First-principles data

Crystal, Symmetry, Method, Remark, Theoretical band gap [eV]
NaSmS2, R-3m, r2SCAN, 4f levels left out, 2.57
YMnScGaO₆, #157, HSE06, -, 2.72